Ru4PdNi3Si4 (space group Pm), neutral Ru vacancy (site 1 of 4), 24-atom cell
functional: PBEsol
density of states within about 0.4 eV of the Fermi level: 0.701 states/eV per atom

AlNZr$_2$ MAX phase, (10-10) facet, 5.6 Å thin film
functional: PBEsol
mean distance to the nearest neighbour: 2.327 Å
distance between the film's outermost nuclei: 5.519 Å
shortest distance between two atoms: 2.156 Å

MoGeSi (space group I4mm), (110) surface, 7.0 Å film
functional: PBE
density of states within about 0.2 eV of the Fermi level: 0.742 states/eV per atom

SbScSe$_2$Te (space group R3m), Br on the Se site (6-fold site), site fraction 1/14
functional: PBE+D3(BJ)
substitution energy: 0.43 eV

NbS$_4$Se$_4$TaW$_2$ (space group P-6m2)
functional: LDA
remark: doubtful: it includes the strain energy of another functional's geometry
energy of mixing from NbWS2Se2 and TaWS2Se2 in the P-6m2 structure: -0.056 meV/atom

wurtzite aluminium nitride, (10-10) facet, 16.2 Å thin film
functional: PBEsol
ionization energy: 5.72 eV
experimental value: AlN (P63mc): ionisation energy 9.5 eV (air-exposed epitaxial film, unchanged after sputter and anneal, synchrotron ARUPS)

chalcopyrite CGSe, (110) facet, 6.0 Å thin film
functional: LDA
remark: doubtful: it includes the strain energy of another functional's geometry
surface energy: 0.53 J/m2

beta-disodium disulfide (space group P6$_3$/mmc), neutral native S interstitial, 32-atom supercell at +1% equibiaxial strain parallel to (0001), Na-rich growth conditions
functional: r2SCAN+D3(BJ)
remark: doubtful: it includes the strain energy of another functional's geometry
formation energy: 2.75 eV

Ba$_4$Bi$_3$ (space group I-43d), Sb on the Bi site, site fraction 1/12
functional: r2SCAN
lattice constant a: 10.66 Å
mean distance from the doped site to its 8 nearest neighbours: 3.658 Å
change in volume per atom: -0.398 %

Fe$_3$Ni$_2$ (space group R-3m), (0001) facet, 8.2 Å thin film
functional: MACE-MPA-0 (machine-learned potential)
surface energy: 2.56 J/m2

BaCu$_2$O$_5$Y (space group P4/mmm), Li on the Cu site, site fraction 1/8
functional: SCAN
remark: doubtful: it includes the strain energy of another functional's geometry
substitution energy: -1.72 eV

CuO$_2$Sn (space group P4mm), isolated sheet, number of layers: 1
functional: PBE+D3(BJ)
work function: 5.04 eV

Bi$_2$GeTe$_4$, Br on the Te site (next to 6 Bi) in a sheet, biaxial strain ε$_∥$ = +3%, Br doping level 6.25%
functional: PBE
remark: doubtful
work function: 4.29 eV

2H delafossite AlAuO$_2$
functional: PBE
lattice constant a: 2.939 Å
lattice constant c: 12.42 Å
density: 9.150 g/cm³
mean distance to the nearest neighbour: 1.997 Å
shortest distance between two atoms: 1.946 Å

O$_4$SiSn (space group I-4), (100) facet, 10.5 Å thin film
functional: PBEsol
ionization energy: 8.00 eV

BiNaSe$_2$ (space group R3m), neutral native Se interstitial, pure-element reservoirs, 32-atom supercell
functional: PBE+D4
remark: doubtful: it includes the strain energy of another functional's geometry
formation energy: 2.21 eV

AsNb$_2$P (space group Imm2), (100) facet, 10.1 Å thin film
functional: PBEsol
density of states within about 0.2 eV of the Fermi level: 0.597 states/eV per atom

InGa2AlSb4 (space group R3m)
functional: HSE06
calculated band gap: 0.58 eV

rock-salt lithium chloride (space group Fm-3m), (110) facet, 7.2 Å thin film
functional: PBE+D3(BJ)
electron affinity: 1.68 eV

GeN$_4$Si$_2$ (space group Imma)
functional: r2SCAN
lattice constant a: 5.574 Å
lattice constant b: 5.594 Å
lattice constant c: 7.897 Å

Sn2GeSeTe2 (space group P3m1), (11-20) surface, 8.5 Å film
functional: HSE06@PBE
calculated smallest direct gap: 1.011 eV

Al5P2As3 (space group R3m), (11-20) surface, 8.0 Å film
functional: r2SCAN
surface energy: 0.90 J/m2

YHg (space group Pm-3m), (110) surface, 10.4 Å film
functional: r2SCAN
surface energy: 1.01 J/m2

Mg4SSeTe2 (space group Pm), P at the Se position (P_Se), sublattice concentration 1/4
functional: PBE+D3(BJ)
remark: doubtful
net spin moment of the cell: 0.435 μB
largest spin moment on one atom: 0.180 μB